ordered Cs1.5Rb0.5CaH4 in Amm2, orthorhombic | DFT-HSE06 | average nearest-neighbor distance around Rb (CN = 9): 3.186 Å
CsRbGeCl3Br in Amm2, orthorhombic | DFT-HSE06 | average nearest-neighbor distance around Rb (CN = 9): 3.642 Å
ordered K1.5Rb0.5NaIrBr6 in Cm, monoclinic | DFT-PBEsol | average nearest-neighbor distance around Rb (CN = 9): 3.591 Å | average nearest-neighbor distance around K (CN = 9): 3.537 Å